With r2SCAN meta-GGA, we obtain for BaCaMg2Ge2 in P-3m1 an ε2^inter(3 eV) of 16 and an ε2^inter(5 eV) of 6.2.

Calculations on Mg6NiAg2 in P-62m with r2SCAN meta-GGA yield an ε2^inter(3 eV) of 6.1 and an ε2^inter(5 eV) of 1.8.

Calculations on Ba3ScZn4 in P4/mmm with r2SCAN meta-GGA yield an ε2^inter(0.5 eV) of 63, an ε2^inter(0.75 eV) of 53, an ε2^inter(1 eV) of 28, an ε2^inter(1.25 eV) of 20, an ε2^inter(1.5 eV) of 15 and an ε2^inter(2 eV) of 11.

With r2SCAN meta-GGA, we obtain for Fe3Co in Pmma an ε2^inter(0.5 eV) of 43, an ε2^inter(0.75 eV) of 29, an ε2^inter(1 eV) of 24, an ε2^inter(1.25 eV) of 22, an ε2^inter(1.5 eV) of 20 and an ε2^inter(2 eV) of 19.

With r2SCAN meta-GGA, we obtain for La2Pd3Ga4Sn in P-4m2 an ε2^inter(3 eV) of 10 and an ε2^inter(5 eV) of 7.7.

With r2SCAN meta-GGA, we obtain for Hf7Co2As2 in Imm2 an ε2^inter(0.5 eV) of 52, an ε2^inter(0.75 eV) of 27, an ε2^inter(1 eV) of 31, an ε2^inter(1.25 eV) of 26, an ε2^inter(1.5 eV) of 22 and an ε2^inter(2 eV) of 19.

Calculations on Zr4GeP in P4/mcc with r2SCAN meta-GGA yield an ε2^inter(0.5 eV) of 56, an ε2^inter(0.75 eV) of 35, an ε2^inter(1 eV) of 34, an ε2^inter(1.25 eV) of 30, an ε2^inter(1.5 eV) of 27 and an ε2^inter(2 eV) of 19.

With r2SCAN meta-GGA, we obtain for Y8PtSe3S4 in R-3m an ε2^inter(0.5 eV) of 51, an ε2^inter(0.75 eV) of 42, an ε2^inter(1 eV) of 29, an ε2^inter(1.25 eV) of 18, an ε2^inter(1.5 eV) of 10 and an ε2^inter(2 eV) of 6.2.

With r2SCAN meta-GGA, we obtain for CaAg4In2 in R-3m an ε2^inter(0.5 eV) of 93, an ε2^inter(0.75 eV) of 61, an ε2^inter(1 eV) of 45, an ε2^inter(1.25 eV) of 26, an ε2^inter(1.5 eV) of 18 and an ε2^inter(2 eV) of 8.1.

Calculations on Sr2LaGe6 in P6/mmm with r2SCAN meta-GGA yield an ε2^inter(3 eV) of 8.7 and an ε2^inter(5 eV) of 6.7.

With r2SCAN meta-GGA, we obtain for In2Sn7 in P-31m an ε2^inter(3 eV) of 8.3 and an ε2^inter(5 eV) of 1.3.

Calculations on Ba2AgZn3 in Cm with r2SCAN meta-GGA yield an ε2^inter(3 eV) of 7.3 and an ε2^inter(5 eV) of 3.7.

Calculations on CaAgZn4 in F-43m with r2SCAN meta-GGA yield an ε2^inter(3 eV) of 11 and an ε2^inter(5 eV) of 3.3.

Calculations on Fe3Ga in Pm-3n with r2SCAN meta-GGA yield an ε2^inter(3 eV) of 12 and an ε2^inter(5 eV) of 7.2.

With r2SCAN meta-GGA, we obtain for Y4GaN3 in P63/mmc an ε2^inter(0.5 eV) of 6.9, an ε2^inter(0.75 eV) of 8.9, an ε2^inter(1 eV) of 13, an ε2^inter(1.25 eV) of 23, an ε2^inter(1.5 eV) of 11 and an ε2^inter(2 eV) of 6.1.

Calculations on ordered Sr0.5Ca0.5Pd5 in Pmmm with r2SCAN meta-GGA yield an ε2^inter(0.5 eV) of 39, an ε2^inter(0.75 eV) of 38, an ε2^inter(1 eV) of 44, an ε2^inter(1.25 eV) of 41, an ε2^inter(1.5 eV) of 28 and an ε2^inter(2 eV) of 17.

Calculations on YPd2Au6 in C2/m with r2SCAN meta-GGA yield an ε2^inter(3 eV) of 12 and an ε2^inter(5 eV) of 6.5.

Calculations on Ca4GaSn in C2/c with r2SCAN meta-GGA yield an ε2^inter(0.5 eV) of 18, an ε2^inter(0.75 eV) of 19, an ε2^inter(1 eV) of 20, an ε2^inter(1.25 eV) of 20, an ε2^inter(1.5 eV) of 19 and an ε2^inter(2 eV) of 15.

With r2SCAN meta-GGA, we obtain for CaMg12 in I4/mmm an ε2^inter(0.5 eV) of 162, an ε2^inter(0.75 eV) of 65, an ε2^inter(1 eV) of 57, an ε2^inter(1.25 eV) of 48, an ε2^inter(1.5 eV) of 29 and an ε2^inter(2 eV) of 12.

Calculations on ScMoGe in P4/nmm with r2SCAN meta-GGA yield an ε2^inter(0.5 eV) of 39, an ε2^inter(0.75 eV) of 34, an ε2^inter(1 eV) of 42, an ε2^inter(1.25 eV) of 40, an ε2^inter(1.5 eV) of 26 and an ε2^inter(2 eV) of 22.

With r2SCAN meta-GGA, we obtain for Ca12Ag6Al in Im-3 an ε2^inter(3 eV) of 3.8 and an ε2^inter(5 eV) of 2.6.

With r2SCAN meta-GGA, we obtain for La3Ru3Zn8 in Immm an ε2^inter(3 eV) of 11 and an ε2^inter(5 eV) of 6.0.

With r2SCAN meta-GGA, we obtain for ThPd2Si2 in I4/mmm an ε2^inter(3 eV) of 8.2 and an ε2^inter(5 eV) of 9.4.

Calculations on LaZn4 in I4/mmm with r2SCAN meta-GGA yield an ε2^inter(0.5 eV) of 73, an ε2^inter(0.75 eV) of 51, an ε2^inter(1 eV) of 32, an ε2^inter(1.25 eV) of 25, an ε2^inter(1.5 eV) of 19 and an ε2^inter(2 eV) of 16.